Computed values

AM05 predicts that a (100) thin film of ZrTaN (about 8 Å thick, with Hf for the outermost Zr) has a workfunction of 3.5 eV.